Calculated properties

La1 Mn1 Nb1 O6 Sr1 (Pc) was studied in r2SCAN+U, where its mass density equals 5.90 g/cm3 and its formation energy with respect to competing phases equals -18 meV atom⁻¹.

Be1 N2 Zr1 (P3m1) was studied in DFT (r2SCAN), where its mass density equals 5.00 g/cm3, its formation energy with respect to competing phases equals 192 meV atom⁻¹ and its energy of cohesion equals 6.14 eV atom⁻¹.

LiWN2 (P63/mmc) was studied in r2SCAN+rVV10, where its mass density equals 9.54 g/cm3, its formation energy with respect to competing phases equals 108 meV atom⁻¹, its energy of cohesion equals 5.63 eV atom⁻¹ and its DOS(E_F) equals 0.44 per eV per atom.

ordered AgGa0.5Al1.5 (P-3m1) was studied in DFT (r2SCAN), where its mass density equals 6.13 g/cm3, its energy of cohesion equals 3.21 eV atom⁻¹ and its DOS(E_F) equals 0.338 per eV per atom.

Br5 Na2 Sb1 (P-1) was studied in r2SCAN+rVV10, where its mass density equals 3.82 g/cm3, its formation energy with respect to competing phases equals 31 meV atom⁻¹ and its energy of cohesion equals 2.75 eV atom⁻¹.

Fe2 Ru1 S6 (P-3) was studied in r2SCAN+rVV10, where its mass density equals 5.47 g/cm3, its formation energy with respect to competing phases equals 18 meV atom⁻¹ and its energy of cohesion equals 4.50 eV atom⁻¹.

Within DFT (r2SCAN), Cr1 Ru1 (Pmma) is found to have a mass density of 9.61 g/cm3, a formation energy with respect to competing phases of 133 meV atom⁻¹, an energy of cohesion of 4.76 eV atom⁻¹ and a DOS(E_F) of 1.12 per eV per atom.

O3-NaRhO2 was studied in DFT (r2SCAN), where its mass density equals 6.11 g/cm3, its formation energy with respect to competing phases equals -79 meV atom⁻¹ and its energy of cohesion equals 4.40 eV atom⁻¹.

Within DFT (r2SCAN), NiPd2Ga2Al (P212121) (no spin) is found to have a mass density of 8.77 g/cm3, an energy of cohesion of 4.32 eV atom⁻¹ and a DOS(E_F) of 0.291 per eV per atom.

Within r2SCAN+rVV10, Ag3 O5 Rb11 (C2/m) is found to have a mass density of 4.64 g/cm3, a formation energy with respect to competing phases of 35 meV atom⁻¹, an energy of cohesion of 2.58 eV atom⁻¹ and a DOS(E_F) of 0.07 per eV per atom.

PrNi4B (P6/mmm) was studied in DFT (r2SCAN), where its mass density equals 8.38 g/cm3, its formation energy with respect to competing phases equals -8 meV atom⁻¹ and its DOS(E_F) equals 0.38 per eV per atom.

Within DFT (PBEsol), tetragonal HfO2 is found to have a mass density of 10.64 g/cm3 and a formation energy with respect to competing phases of 45 meV atom⁻¹. Experiment gives HfO2 (tetragonal, P42/nmc) a density of 10.01 g/cm³ (high-temperature phase).